We ran strained cells' stresses (r²SCAN) on K2PbIn2O6 [C2/m] and found that its longitudinal elastic constant cl (input to AMSET) is 125 GPa. When BaCdSe2 [Pnma] is calculated with strained cells' stresses (r²SCAN+rVV10), the longitudinal elastic constant cl (input to AMSET) is 69 GPa. When BaZnS2 [Pnma, no. 62] is calculated with strained cells' stresses (r²SCAN+rVV10), the longitudinal elastic constant cl (input to AMSET) is 93 GPa. We ran strained cells' stresses (r²SCAN+rVV10) on Ag2ZnSiS4 [I-4, no. 82] and found that its longitudinal elastic constant cl (input to AMSET) is 94 GPa. We ran strained cells' stresses (r²SCAN) on Sc3InS6 [R3, no. 146] and found that its longitudinal elastic constant cl (input to AMSET) is 130 GPa. When Te2O5 [P21] is calculated with strained cells' stresses (r²SCAN+rVV10), the longitudinal elastic constant cl (input to AMSET) is 118 GPa. We ran strained cells' stresses (r²SCAN+rVV10) on CdGeP2 chalcopyrite and found that its longitudinal elastic constant cl (input to AMSET) is 128 GPa. We ran strained cells' stresses (r²SCAN) on La6MoO12 [R-3, no. 148] and found that its longitudinal elastic constant cl (input to AMSET) is 202 GPa. When Ba3In2Te2S4 [Imm2] (temperature: 900, bands: hse06, carriers: holes, doping: 19) is calculated with strained cells' stresses (r²SCAN), the longitudinal elastic constant cl (input to AMSET) is 51 GPa. When cubic BaZrO3 is calculated with strained cells' stresses (r²SCAN), the longitudinal elastic constant cl (input to AMSET) is 298 GPa. When La3Cu3Bi4 [I-43d, no. 220] is calculated with strained cells' stresses (r²SCAN), the longitudinal elastic constant cl (input to AMSET) is 126 GPa. We ran strained cells' stresses (r²SCAN+rVV10) on Ca2AsBr [R-3m] (temperature: 900, bands: hse06, carriers: holes, doping: 19) and found that its longitudinal elastic constant cl (input to AMSET) is 68 GPa. When AgMg2GaSe4 [I-42m] is calculated with strained cells' stresses (r²SCAN), the longitudinal elastic constant cl (input to AMSET) is 77 GPa. We ran strained cells' stresses (r²SCAN) on CdCN2 [R-3m, no. 166] and found that its longitudinal elastic constant cl (input to AMSET) is 130 GPa. We ran r²SCAN on ilmenite-type ZnGeO3 (temperature: 300, carriers: electrons, doping: 19) and found that its longitudinal elastic constant cl (input to AMSET) is 287 GPa. We ran strained cells' stresses (r²SCAN) on Ag2GeO3 [P212121, no. 19] and found that its longitudinal elastic constant cl (input to AMSET) is 112 GPa. When Rb2Te2 [P-62m, no. 189] is calculated with strained cells' stresses (r²SCAN+rVV10), the longitudinal elastic constant cl (input to AMSET) is 23 GPa. When Ga4SnSb2Te [I-42m, no. 121] is calculated with strained cells' stresses (r²SCAN+rVV10), the longitudinal elastic constant cl (input to AMSET) is 93 GPa. When MgHgTe2 [I-42d] (temperature: 600, bands: hse06, carriers: holes, doping: 19) is calculated with strained cells' stresses (r²SCAN+rVV10), the longitudinal elastic constant cl (input to AMSET) is 58 GPa. When BiScO3 [C2/c] is calculated with strained cells' stresses (r²SCAN+rVV10), the longitudinal elastic constant cl (input to AMSET) is 189 GPa. We ran strained cells' stresses (r²SCAN) on chalcopyrite LiGaTe2 and found that its longitudinal elastic constant cl (input to AMSET) is 49 GPa. We ran strained cells' stresses (r²SCAN) on CaHfN2 [R-3m, no. 166] and found that its longitudinal elastic constant cl (input to AMSET) is 370 GPa. When In2Te2S [Cc] (temperature: 600, bands: hse06, carriers: electrons, doping: 19) is calculated with strained cells' stresses (r²SCAN+rVV10), the longitudinal elastic constant cl (input to AMSET) is 39 GPa. When Ge3AsP2 [C2/m] is calculated with strained cells' stresses (r²SCAN), the longitudinal elastic constant cl (input to AMSET) is 51 GPa.